{"formula": "Ga-I", "case": "-4.5% biaxial strain in the (001) plane", "xc": "DFT (PBEsol)", "lowest optical-branch frequency at the BZ center (negative for an imaginary mode) [cm⁻¹]": 78.08}
{"formula": "NbWS4", "sg": "Cm, #8", "xc": "GFN1-xTB (tight binding)", "lowest optical-branch frequency at the BZ center (negative for an imaginary mode) [cm⁻¹]": 108.8}